Computed values

## the aqueous cleavage of the Si-C bond of Si(OH)F2-CH3 (a cluster model of a low-k organosilicate) by two HF, 3 further explicit waters, etchant at 1 mol/L, its parts already together, a second alternative to the lowest path found, associative path
r2SCAN-D4/SMD//B3LYP-D4 results
remark: this method missed its lab check
Gibbs energy of activation at 25 °C taken as the largest increase from the reactants or any preceding minimum: 129.2 kJ mol⁻¹

## aqueous HO2⁻ oxidation of the Ge–Si bond in SiGe below its native oxide (modeled by the cluster Ge(OSiH3)3-SiH3), 3 additional explicit water molecules, 1 M etchant, stepwise oxidation
PBE0-D3(BJ)/SMD//B3LYP-D4 results
remark: this method missed its lab check; another path, with a much lower barrier, may be taken instead; ωB97M-V's barriers for Ge and SiGe are far above those from measured etch rates
maximum Gibbs energy rise from the reactants or any on- or off-path minimum to a later transition state at 25 °C: 54.9 kJ mol⁻¹
log10 k (Eyring, per bond, k in s⁻¹, 25 °C, 1 M etchant): 3.2

## the aqueous cleavage of the Zr-O bond of Zr(OH)F2-OZr(OH)3 (a cluster model of ZrO2) by acid hydrolysis with H3O⁺, 3 further explicit waters, etchant at 1 mol/L, hydrolysis
ωB97M-V/SMD//B3LYP-D4 results
remark: this method missed its lab check; the metal has fewer neighbors than in many solids, so may react far more easily than its film; the metal may hold too few waters; ωB97M-V's barriers on metals are below measured ones; forms with a further bridge, which can be much lower, were left out
Gibbs energy of activation at 25 °C taken as the largest increase from the reactants or any preceding minimum: 57.1 kJ mol⁻¹
log10 k (Eyring, per bond, k in s⁻¹, 25 °C, 1 M etchant): 2.8

## aqueous cleavage of the Si-Si bond of Si(OSiH3)2(SiH3)-SiH3 (a cluster model of silicon under its native oxide) by F⁻, microsolvated by 3 extra waters, 1 mol/L etchant, associative route
r2SCAN-D4/SMD//B3LYP-D4 results
remark: this method missed its lab check; B3LYP-D4 and ωB97M-V disagree, so the saddle may be misplaced
Gibbs energy of activation at 25 °C taken as the largest increase from the reactants or any preceding minimum: 57.8 kJ mol⁻¹
log10 k (Eyring, per bond, k in s⁻¹, 25 °C, 1 M etchant): 2.7

## the aqueous cleavage of the Si-C bond of SiF3-CF3 (a cluster model of a low-k film, as made or after a plasma) by HF2⁻, 3 further explicit waters, etchant at 1 mol/L, an alternative to the lowest path found, associative path
ωB97M-V/SMD//B3LYP-D4 results
remark: this method missed its lab check; rough, as a constrained structure stands in for a saddle
Gibbs energy of activation at 25 °C taken as the largest increase from the reactants or any preceding minimum: 114.4 kJ mol⁻¹

## aqueous Ge–Ge hydrolysis of the germanium model cluster Ge(GeH3)(OH)F–GeH3, associative pathway in pure water, 3 extra explicit H2O
r2SCAN-D4/SMD//B3LYP-D4 results
remark: this method missed its lab check; ωB97M-V's barriers for Ge and SiGe are far above those from measured etch rates
Gibbs energy of activation at 25 °C taken as the largest increase from the reactants or any preceding minimum: 127.0 kJ mol⁻¹
log10 of the reaction rate per bond in 1/s from the Eyring equation for pure water at 25 °C: -9.4

## H3PO4-induced splitting of Hf(OH)3-OHf(OH)3 (HfO2 model cluster) at its Hf–O bond under aqueous conditions, alternative path (not the lowest found) with the incoming ligand adding to the metal first, 3 extra explicit waters, 1 M etchant
ωB97M-V/C-PCM//B3LYP-D4 results
remark: this method missed its lab check; the metal has fewer neighbors than in many solids, so may react far more easily than its film; the metal may hold too few waters; ωB97M-V's barriers on metals are below measured ones; forms with a further bridge, which can be much lower, were left out
Gibbs energy of activation at 25 °C taken as the largest increase from the reactants or any preceding minimum: 72.0 kJ mol⁻¹

## aqueous Ti-O scission with H2O2 as the etching species (no O-O cleavage, Ti(OH)3-OTi(OH)3 cluster for TiO2), 3 additional explicit waters, etchant concentration 1 mol/L, via initial coordination of the entering group to the metal
LC-ωPBE-D3(BJ)/SMD//B3LYP-D4 results
remark: this method missed its lab check; the metal has fewer neighbors than in many solids, so may react far more easily than its film; the metal may hold too few waters; ωB97M-V's barriers on metals are below measured ones; forms with a further bridge, which can be much lower, were left out
Gibbs energy of activation at 25 °C taken as the largest increase from the reactants or any preceding minimum: 43.7 kJ mol⁻¹
log10 k (Eyring, per bond, k in s⁻¹, 25 °C, 1 M etchant): 5.1

## aqueous cleavage of the Si-O bond of Si(OH)3-OAs(OH)2 (a cluster model of arsenic-doped oxide) by H3PO4 with H3O⁺, extra explicit H2O: 3, etchant: 1 mol/L, preassociated, mechanism: associative, path: alternative to lowest found
PBE0-D3(BJ)/SMD//B3LYP-D4 results
remark: this method missed its lab check; a structure keeps a stray imaginary mode
Gibbs energy of activation at 25 °C taken as the largest increase from the reactants or any preceding minimum: 57.1 kJ mol⁻¹

## the aqueous cleavage of the Hf-O bond of Hf(OSiH3)2(OH)-OSiH3 (a cluster model of a silicate of Hf) by H2O2 (keeping its O-O bond), 3 further explicit waters, etchant at 1 mol/L, a path on which the metal first binds the new group
ωB97M-V/SMD//B3LYP-D4 results
remark: this method missed its lab check; the metal has fewer neighbors than in many solids, so may react far more easily than its film; the metal may hold too few waters; ωB97M-V's barriers on metals are below measured ones; forms with a further bridge, which can be much lower, were left out
Gibbs energy of activation at 25 °C taken as the largest increase from the reactants or any preceding minimum: 56.1 kJ mol⁻¹
log10 k (Eyring, per bond, k in s⁻¹, 25 °C, 1 M etchant): 3.0

## oxidative attack of H2O2 on the Zn–S bond of the Zn(OH)(H2O)2–SH cluster model of ZnS in water, 3 extra explicit H2O, [etchant] = 1 M, multistep oxidation, not the lowest path found
PBE0-D3(BJ)/SMD//B3LYP-D4 results
remark: this method missed its lab check; the metal has fewer neighbors than in many solids, so may react far more easily than its film; the metal may hold too few waters; ωB97M-V's barriers on metals are below measured ones
Gibbs energy of activation at 25 °C taken as the largest increase from the reactants or any preceding minimum: 106.7 kJ mol⁻¹

## aqueous acid attack by H3O⁺ on cluster-modeled low-k organosilicate (Si(CH3)(OH)2-OSiH3) with hydrolytic Si-O bond rupture, microsolvated by 2 extra waters, 1 mol/L etchant, associative route
ωB97M-V/C-PCM//B3LYP-D4 results
remark: this method missed its lab check; probably too high, as the hydronium must stay beside the bond
Gibbs energy of activation at 25 °C taken as the largest increase from the reactants or any preceding minimum: 81.1 kJ mol⁻¹
log10 k (Eyring, per bond, k in s⁻¹, 25 °C, 1 M etchant): -1.4

## Si-O bond breaking by H3PO4(aq) plus H3O⁺(aq) in SiO2 modeled as a Si(OH)F2-OSiH3 cluster, associative mechanism, 3 additional explicit waters, preformed etchant complex at 1 mol/L
LC-ωPBE-D3(BJ)/SMD//B3LYP-D4 results
remark: this method missed its lab check
Gibbs energy of activation at 25 °C taken as the largest increase from the reactants or any preceding minimum: 64.9 kJ mol⁻¹
log10 k (Eyring, per bond, k in s⁻¹, 25 °C, 1 M preassociated etchant): 1.4

## aqueous-phase Si-O bond breaking of the silylated oxide or low-k film cluster model Si(CH2Cl)(CH3)2-OSiH3 by F⁻, microsolvated by 3 extra waters, 1 mol/L etchant, associative route
ωB97M-V/C-PCM//B3LYP-D4 results
remark: this method missed its lab check
Gibbs energy of activation at 25 °C taken as the largest increase from the reactants or any preceding minimum: 79.0 kJ mol⁻¹
log10 k (Eyring, per bond, k in s⁻¹, 25 °C, 1 M etchant): -1.1

## HF-induced splitting of Si(OH)2F-GeH3 (SiGe model cluster) at its Si–Ge bond under aqueous conditions, microsolvated by 3 extra waters, 1 mol/L etchant, associative route
ωB97M-V/C-PCM//B3LYP-D4 results
remark: this method missed its lab check; ωB97M-V's barriers for Ge and SiGe are far above those from measured etch rates
Gibbs energy of activation at 25 °C taken as the largest increase from the reactants or any preceding minimum: 67.3 kJ mol⁻¹
log10 k (Eyring, per bond, k in s⁻¹, 25 °C, 1 M etchant): 1.0

## Ge-H bond oxidation by H2O2 with HCl in aqueous solution, GeH2(GeH3)-H cluster model of germanium, 3 extra explicit H2O, preassociated etchant at 1 mol/L, concerted oxidation
PBE0-D3(BJ)/SMD//B3LYP-D4 results
remark: this method missed its lab check; B3LYP-D4 and ωB97M-V disagree, so the saddle may be misplaced; ωB97M-V's barriers for Ge and SiGe are far above those from measured etch rates
Gibbs energy of activation at 25 °C taken as the largest increase from the reactants or any preceding minimum: 106.3 kJ mol⁻¹
log10 k (Eyring, per bond, k in s⁻¹, 25 °C, 1 M preassociated etchant): -5.8